Calculated properties

According to r²SCAN molecular dynamics, the recoil ejection of HCl from the surface of clean amorphous HfO2 after addition of HCl at 10.0 nm⁻² (one trajectory at 0 K in a 1.19 nm² cell, HCl (no covalent bonds to the surface, Cl 1.31 Å under the highest atom) recoiling as a whole along the outward normal with 0.4014 eV) (remark: may be off, as the trajectory didn't conserve energy well; a learned potential made the glass) has a maximum attractive force on the departing HCl of 0.17 eV/Å, a distance risen by the HCl when the restoring force peaks of 0.53 Å, an off-normal angle of the HCl trajectory as it gets clear of the surface of 37 °, a lateral center-of-mass kinetic energy of HCl upon detachment from the surface of 0.04 eV, a rovibrational kinetic energy of HCl as it clears the surface of 0.00 eV and a kinetic energy Ek of the slab as the HCl comes free of the surface of 0.01 eV.
According to r²SCAN+rVV10, an N atom (in C4H11NSi; bonded to 2 C and Si, and to Ru of the surface) of reacted SiH3(NEt2) (split into C4H11NSi (on O and Ru) and 2 × H (on Ru)) on Ru(0001), with a quarter layer of O in hcp hollows (2×2) (coverage 0.99 per nm²) (remark: other products may be lower) has a N-C bond length (min) of 1.48 Å, a max. N-C bond distance of 1.49 Å, a N–Si bond length of 1.83 Å, a d(N–Ru_surf) of 2.24 Å and a height above the topmost non-hydrogen atom of the adsorbate-free surface of 1.1 Å.
At the r²SCAN + T-matrix and Boltzmann transport level, Mn replacing Si in 4H-SiC (quasicubic silicon position in the 4H lattice, net charge -1, 4 unpaired e⁻, defect conc. 1 x 10^20 cm^-3, free-carrier scattering not included) (remark: this method missed its lab check on dopants that give free carriers; the defect's scattering is probably a little low; leaves out scattering by the defect's spin or reorientation; rough, as its electronic state depends on the k-points; sensitive to a small gap between the defect's levels) shows a mean phonon-defect scattering rate at 2 THz (force-constant perturbation only) of 0.67 ns⁻¹, a mean phonon-defect scattering rate at 3 THz (force-constant perturbation only) of 3.9 ns⁻¹, a mean phonon-defect scattering rate at 4 THz (force-constant perturbation only) of 16 ns⁻¹, a mean phonon-defect scattering rate at 6 THz (force-constant perturbation only) of 130 ns⁻¹, a mean phonon-defect scattering rate at 8 THz (force-constant perturbation only) of 150 ns⁻¹ and a mean phonon-defect scattering rate at 12 THz (force-constant perturbation only) of 82 ns⁻¹.
At the rev-vdW-DF2 level, the reaction CH2NH* → CHNH* + H* on Al-terminated D023-ZrAl3(110) (remark: this method missed its lab check) shows an ETS − EIS, with the adsorbed reactant as initial state of 0.74 eV and an apparent activation barrier, referenced to the gas-phase reactant of -1.06 eV.
At the r²SCAN on HSE06 geometries level, the complex formed by Si replacing Al and a missing Al atom in AlN (charge +1, spin 3/2, about C1 symmetry, nucleus: Al with 4 N at 1.87 to 1.89 Å, 4.64 Å from the atom with the most spin) (remark: the ground state is unsure) shows a ²⁷Al quadrupolar coupling constant of 3.45 MHz and a local spin population from Voronoi analysis of -0.002 electrons.
According to r²SCAN, Si diffusion by exchange with a vacancy in tetragonal IrO2 [P4_2/mnm, tetragonal] (Ir-substitutional, in a pair with V_Ir, rich limits at Δμi = 0 or zero vacancy formation energy, whichever is reached first, without other compounds) (remark: this method missed its lab check; diffusion in real samples may be far faster) has an Ir-rich activation energy for diffusion via equilibrium vacancies of 8.20 eV and an O-rich activation energy for diffusion via equilibrium vacancies of 5.34 eV.
At the RPBE on r²SCAN geometries level, Be diffusion by exchange with a vacancy in orthorhombic MoN [Pnma, orthorhombic] (on the Mo site, paired with a V_Mo, axes b < c < a) (remark: the same calculation in r2SCAN missed its lab check; the perfect host can distort, which makes this less sure; a structure wasn't relaxed in its final electronic state) shows an activation energy for diffusion with a frozen-in vacancy concentration of 1.86 eV.
According to HSE, the complex formed by Y replacing Al and Y replacing Al in sapphire (Al2O3) (charge +1, spin 1/2, about C1 symmetry, nucleus: Y with 8 O at 2.07 to 3.00 Å, part of the defect, 4.12 Å from the atom with the most spin) has a local spin population from Voronoi analysis of 0.010 electrons, a local s-channel spin population (PAW-sphere projection) of 0.001 electrons, a Np↑ − Np↓ in the atom's PAW sphere of 0.018 electrons, an integrated d spin density inside the atomic PAW sphere of 0.010 electrons and a f component of the site's PAW-sphere spin magnetisation of 0.004 electrons.
According to CCSD(T)//ωB97X-D3(BJ) (ωB97X-V for some structures), the gas-phase silylation reaction MoOF4 + SiH2Cl2 → MoO(SiHCl2)F3 + HF (remark: not checked against measurements; its basis overbinds saddles with such heavy atoms, so the barrier is probably too low) has a Δ‡H at 298 K (singlet PES, referenced to separated reactants) of 193.0 kJ mol⁻¹.
According to r²SCAN, an O atom (bonded to 1 In and 2 Ga; 2.22 Å from the defect) at an O vacancy holding one H (charge -1; as H on metal; the missing O was bonded to 2 In and 2 Ga; nearest metals In at 1.8 Å, Ga at 2.0 Å, In at 2.1 Å, Ga at 2.5 Å and Ga at 3.7 Å) in a-InGaO (In:Ga = 1:2) (remark: such values missed their lab check; a learned potential made the glass; metals trap two of the electrons, and in HSE06 such forms are almost never as stable as charge +1) has a ¹⁷O quadrupolar coupling constant C_Q of 5.31 MHz and a η (EFG) of 0.41.
At the ωB97M-V/SMD//B3LYP-D4 level, water-induced In–P bond scission in aqueous In(OH)2(H2O)-PH2 (a molecular model of InP) (no further explicit solvent waters, etchant at 1 M, hydrolysis pathway) (remark: this method missed its lab check; the metal has fewer neighbors than in many solids, so may react far more easily than its film; the metal may hold too few waters; ωB97M-V's barriers on metals are below measured ones) shows a Gibbs free energy barrier at 25 °C (largest rise from the reactants or any preceding minimum) of 109.8 kJ mol⁻¹ and a log10 of the pseudo-first-order Eyring rate constant per bond in s⁻¹ at 25 °C in pure water of -6.4.
According to r²SCAN, an O atom (bonded to 1 In and 2 Ga; 3.75 Å from the defect) at an O vacancy with one H 3.5 Å away (charge -1; as H on metal; the missing O was bonded to 3 In and 1 Ga; the metals nearest to the vacant site are In at 1.6 Å, In at 1.8 Å, In at 2.2 Å, Zn at 3.5 Å and Ga at 3.6 Å) in a-InGaZnO4 (remark: such values missed their lab check; a learned potential made the glass; metals trap two of the electrons, and in HSE06 such forms are almost never as stable as charge +1) has a ¹⁷O quadrupolar coupling constant C_Q of 5.50 MHz and a η (EFG) of 0.08.
According to HSE, Zn replacing Ti in rutile TiO2 has a nearest-neighbour Zn–O distance, charge state 0 of 1.97 Å and a magnitude of the Zn displacement from its lattice site for defect charge 0 of 0.21 Å.
At the HSE level, Si on C's site near the interface of nitrided SiO2 on the polar faces of 4H-SiC (0.7 Å into the 4H-SiC from interface 1, the Si face, (0001), of 4H-SiC against nitrided SiO2, at a site bonded to 4 Si) (remark: one site in one model; one charge is only metastable; includes a wider rearrangement of the stack; its rebonding leaves an atom further out short of a bond; this method missed its lab check) shows a +3/+2 trap level above the valence band edge of 4H-SiC of -0.64 eV, a +3/+2 transition level below the CBM of 4H-SiC of 3.78 eV, a thermodynamic charge-state transition energy (+3/+2) measured from the valence band top of amorphous SiO2 of 1.91 eV and a thermodynamic transition level (+3/+2), energy below the conduction band minimum of amorphous SiO2 of 5.56 eV.
According to RPBE on rescaled r²SCAN geometries, interstitial B paired with Ti substituting for Al in cubic Al [Fm-3m, cubic] (periodic simulation cell of 108 sites) (remark: not checked against measurements; the interaction reaches far, so further shells and periodic images may matter) has a binding energy Eb in the most energetically favorable arrangement identified (positive values indicate attraction) of 0.284 eV.
At the r²SCAN level, Zr diffusion by exchange with a vacancy in hexagonal HfB2 [P6/mmm, hexagonal] (Hf-site substitutional–vacancy pair, vacancy also on the Hf site) (remark: not checked against measurements; may not be converged with the cell's size) shows a vacancy–solute binding energy, positive for attraction of 0.00 eV.